DFT results

Task: estimate the the study of a defect (r2SCAN, against HSE06's band edges) result for interstitial H in Cd2GeAs4 (space group Pnma).
Answer: ΔE_f of the defect at midgap under optimal growth conditions for its formation 1.59 eV

Task: estimate the DFT-PBEsol result for cobalt gallium germanide (Co2GaGe2) (space group P-3m1).
Answer: net magnetization 0.00 μ_B/atom

Q: What does r2SCAN+rVV10 give for copper tantalum oxide (CuTa3O8) (space group C2/m)?
A: The ρ is 5.97 g/cc, the energy relative to competing phases is 227 meV per atom and the cohesive energy per atom is 6.87 eV/atom.

Task: estimate the the study of a defect (r2SCAN+rVV10, along one configuration coordinate) result for Fe on Sb's site in Sb4Se3S3 (space group Pmc21).
Answer: FWHM of the defect emission band at 300 K 0.27 eV and defect electron-phonon coupling strength (Huang-Rhys S) 11.0

Q: What does a search for surface states (r2SCAN) give for zinc tungsten nitride (Zn3WN4) (space group Pmn2_1) (remark: may differ on a face or cut of like energy)?
A: The semilocal-DFT surface bandgap is 2.81 eV.

Task: estimate the DFT (r2SCAN) result for pseudobrookite MgTi2O5.
Answer: net magnetization 0.00 μ_B/atom

Task: estimate the BEEF-vdW, on RPBE's structures result for the (001) surface of intermetallic Hf5Pt (space group P4/mmm).
Answer: E_ads(O) from BEEF-vdW -3.26 eV

Q: What does DFT (r2SCAN) give for titanium indium antimonide (Ti5In2Sb) (space group I4/mmm)?
A: The average volume per atom is 18.3 A^3/atom.

Task: estimate the DFT-PBEsol result for yttrium hafnium nitride (Y2Hf2N3) (space group R-3m).
Answer: ΔH_f -1.61 eV/atom

Task: estimate the r2SCAN+rVV10 result for tantalum telluride (Ta2Te3) (space group C2/m).
Answer: net magnetization 0.00 μ_B/atom

Task: estimate the r2SCAN+rVV10 result for Hf4CN3 (space group R-3m).
Answer: ρ 13.56 g/cc, energy relative to competing phases 23 meV per atom, cohesive energy per atom 7.90 eV/atom and DOS at the Fermi level 0.26 per eV per atom

Task: estimate the DFT (r2SCAN) result for lanthanum iridium gallium silicide (LaIr2GaSi) (space group P4/nmm).
Answer: ΔH_f -1.01 eV/atom

Task: estimate the DFT (r2SCAN) result for intermetallic Fe3Ni13 (space group P-6m2).
Answer: shear modulus G 102 GPa and Young modulus 264 GPa

Task: estimate the optB86b-vdW result for As2SeS2 (space group R-3m).
Answer: theoretical band gap of the free-standing monolayer 0.91 eV

Q: What does r2SCAN+rVV10 give for the (001) surface of cesium silver zirconium telluride (Cs2Ag2ZrTe4) (space group C222)?
A: The surface energy σ is 0.39 J/m².

Task: estimate the HSE06, as a correction to r2SCAN+rVV10 result for the (110) surface of lithium aluminum telluride (LiAlTe2) (space group I-42d).
Answer: HSE06 ionisation potential (IP) 6.09 eV and EA (HSE06, most stable surface) 3.15 eV

Q: What does r2SCANh give for ZnMnSi2O6 (space group C2/c)?
A: The ΔH_f is -2.59 eV/atom.

Q: What does r2SCAN+rVV10 give for TlGe3SbTe5 (space group Cm)?
A: The compression modulus is 30 GPa.

Q: What does DFT (r2SCAN) give for the (010) surface of Na4CuTeO6 (space group P2/c)?
A: The surface energy σ is 0.68 J/m².

Q: What does r2SCAN+rVV10 give for Hg7Cd8TaSe8S8 (space group P1)?
A: The ΔH_f is -0.46 eV/atom.

Task: estimate the DFT-PBEsol result for the (103) surface of TiW2Re (space group Immm).
Answer: surface energy σ 3.65 J/m²

Q: What does r2SCAN+U give for bismuth nickel oxide (BiNiO4) (space group I4_1md)?
A: The max. atomic moment is 1.17 μB, the net magnetization is 0.17 T and the energetic preference for ferromagnetism over the lowest-lying alternative ordering is 39 meV per magnetic atom.

Q: What does DFT (r2SCAN) give for lithium gadolinium molybdenum oxide (LiGdMo2O8) (space group I-4)?
A: The average volume per atom is 12.4 A^3/atom.

Q: What does DFT (r2SCAN) give for Ti4CN3 (space group R-3m)?
A: The γ (most stable face and termination, N-rich limit) is 1.57 J/m² and the work function of the most stable termination of the lowest-energy surface in the N-rich limit is 3.04 eV.